Computed values

According to r2SCAN+rVV10, ZnInF₃ in No. 63 has a mean Bader charge (Zn) of 1.51 e, a mean Bader charge (In) of 0.89 e and a mean Bader charge (F) of -0.80 e. According to r²SCAN, Sc₆Cu₂O in No. 14 has a mean Bader charge (Sc) of 1.31 e, a mean Bader charge (Cu) of -2.81 e and a mean Bader charge (O) of -1.56 e. According to r2SCAN+rVV10, SrAg₂Te₂ in No. 15 has a mean Bader charge (Ag) of 0.14 e, a mean Bader charge (Sr) of 1.48 e and a mean Bader charge (Te) of -0.89 e. According to r²SCAN, Ti₂PdP₂ in No. 194 has a mean Bader charge (Ti) of 1.50 e, a mean Bader charge (Pd) of -0.68 e and a mean Bader charge (P) of -1.16 e. According to r²SCAN, BaPt2InGa in P4/nmm has a mean Bader charge (Ba) of 1.32 e, a mean Bader charge (Pt) of -1.16 e, a mean Bader charge (In) of 0.47 e and a mean Bader charge (Ga) of 0.52 e. At the r²SCAN level, Li₄Y₃US₈ in No. 166 shows a mean Bader charge (Li) of 0.91 e, a mean Bader charge (Y) of 2.00 e, a mean Bader charge (U) of 1.94 e and a mean Bader charge (S) of -1.45 e. According to r²SCAN, Ca₆PdPt₂ in No. 71 has a mean Bader charge (Ca) of 1.26 e, a mean Bader charge (Pd) of -2.38 e and a mean Bader charge (Pt) of -2.60 e. According to r2SCAN+rVV10, Rb₆AlSb₃ in No. 11 has a mean Bader charge (Rb) of 0.71 e, a mean Bader charge (Al) of 1.45 e and a mean Bader charge (Sb) of -1.90 e. According to r²SCAN, Ca3Cu2Al2 in Pbcm has a mean Bader charge (Ca) of 1.31 e, a mean Bader charge (Cu) of -1.55 e and a mean Bader charge (Al) of -0.41 e. According to r²SCAN, Mg2In in Immm has a mean Bader charge (Mg) of 1.24 e and a mean Bader charge (In) of -2.48 e. At the r²SCAN level, CaIrPN in No. 129 shows a mean Bader charge (Ca) of 1.52 e, a mean Bader charge (Ir) of -0.47 e, a mean Bader charge (P) of 1.01 e and a mean Bader charge (N) of -2.07 e. At the r²SCAN level, Cs₂AgAu in No. 38 shows a mean Bader charge (Cs) of 0.69 e, a mean Bader charge (Ag) of -0.54 e and a mean Bader charge (Au) of -0.85 e. At the r²SCAN level, Rb₃WH₇ in No. 42 shows a mean Bader charge (Rb) of 0.81 e, a mean Bader charge (W) of 1.45 e and a mean Bader charge (H) of -0.55 e. According to r²SCAN, HoCo₅P₃ in No. 62 has a mean Bader charge (Ho) of 1.63 e, a mean Bader charge (Co) of 0.10 e and a mean Bader charge (P) of -0.71 e. At the r2SCAN+rVV10 level, MgSn₅Br₁₂ in No. 12 shows a mean Bader charge (Mg) of 1.72 e, a mean Bader charge (Sn) of 1.18 e and a mean Bader charge (Br) of -0.63 e. According to r²SCAN, ScTaN₂ in No. 160 has a mean Bader charge (Sc) of 1.79 e, a mean Bader charge (Ta) of 1.80 e and a mean Bader charge (N) of -1.79 e. According to r2SCAN+rVV10, Rb4SrU3S12 in Im-3m has a mean Bader charge (Rb) of 0.85 e, a mean Bader charge (Sr) of 1.50 e, a mean Bader charge (U) of 2.18 e and a mean Bader charge (S) of -0.95 e. According to r2SCAN+rVV10, Rb₃OBr in No. 62 has a mean Bader charge (Rb) of 0.77 e, a mean Bader charge (O) of -1.49 e and a mean Bader charge (Br) of -0.84 e. At the r2SCAN+rVV10 level, LiAgTeCl₆ in No. 163 shows a mean Bader charge (Li) of 0.91 e, a mean Bader charge (Ag) of 0.68 e, a mean Bader charge (Te) of 1.82 e and a mean Bader charge (Cl) of -0.57 e. According to r²SCAN, KFeInH₆ in No. 149 has a mean Bader charge (K) of 0.83 e, a mean Bader charge (Fe) of 0.44 e, a mean Bader charge (In) of 1.19 e and a mean Bader charge (H) of -0.41 e. According to r²SCAN, Rh₃Zn₂Al in No. 65 has a mean Bader charge (Rh) of -0.99 e, a mean Bader charge (Zn) of 0.46 e and a mean Bader charge (Al) of 2.06 e. At the r2SCAN+rVV10 level, C₁₀H₁₄B₂CdCl₄N₂O₄ in No. 2 shows a mean Bader charge (N) of -1.36 e, a mean Bader charge (H) of 0.34 e, a mean Bader charge (Cd) of 1.23 e, a mean Bader charge (B) of 2.31 e, a mean Bader charge (C) of 0.07 e and a mean Bader charge (O) of -1.45 e. According to r²SCAN, Y2Co2Ga in Immm has a mean Bader charge (Y) of 1.52 e, a mean Bader charge (Co) of -1.07 e and a mean Bader charge (Ga) of -0.90 e. According to r²SCAN, HfZrMo₄ in No. 216 has a mean Bader charge (Hf) of 1.39 e, a mean Bader charge (Zr) of 1.44 e and a mean Bader charge (Mo) of -0.71 e. At the r²SCAN level, ScMg2Sb in P4/mmm shows a mean Bader charge (Sc) of 1.10 e, a mean Bader charge (Mg) of 0.79 e and a mean Bader charge (Sb) of -2.67 e. At the r²SCAN level, TiTaPt2 in P4/mmm shows a mean Bader charge (Ti) of 1.35 e, a mean Bader charge (Ta) of 1.14 e and a mean Bader charge (Pt) of -1.24 e. According to r²SCAN, CrNbN in P4/nmm has a mean Bader charge (Cr) of 0.14 e, a mean Bader charge (Nb) of 1.58 e and a mean Bader charge (N) of -1.73 e. At the r²SCAN level, AgCd₂TeO₆ in No. 1 shows a mean Bader charge (Ag) of 1.05 e, a mean Bader charge (Cd) of 1.35 e, a mean Bader charge (Te) of 3.36 e and a mean Bader charge (O) of -1.19 e. According to r²SCAN, BaSrMg in No. 107 has a mean Bader charge (Ba) of 0.75 e, a mean Bader charge (Sr) of 0.74 e and a mean Bader charge (Mg) of -1.49 e. According to r2SCAN+U, Rb₂TlUCl₈ in No. 10 has a mean Bader charge (Rb) of 0.88 e, a mean Bader charge (Tl) of 0.79 e, a mean Bader charge (U) of 2.54 e and a mean Bader charge (Cl) of -0.64 e. According to r²SCAN, Sr2Zn2Ga3 in C2/m has a mean Bader charge (Sr) of 1.35 e, a mean Bader charge (Zn) of -0.49 e and a mean Bader charge (Ga) of -0.58 e. At the r²SCAN level, Pd2Pt9Au in P4/mmm shows a mean Bader charge (Pd) of 0.19 e, a mean Bader charge (Pt) of -0.05 e and a mean Bader charge (Au) of 0.06 e.